Computed values

| formula | symmetry | system | theory | work function φ [eV] |
|---|---|---|---|---|
| orthorhombic NbMoSi | Pnma | (001) surface plane, 8.0 Å film | r2SCAN+rVV10 | 4.57 |
| V-phase Sc2AlSi2 | - | (100) surface plane, 19.6 Å film | BLYP | 2.83 |
| thorium monocarbide (ThC) | - | slab model of the (001) surface, about 8 Å thick, with Y for the outermost Th | HSE12s+SOC | 2.30 |
| Co5NiGa6 | - | slab model of the (010) surface, about 12 Å thick ({110} on the underlying cubic axes), with Rh for the outermost Co | HSE06 | 4.81 |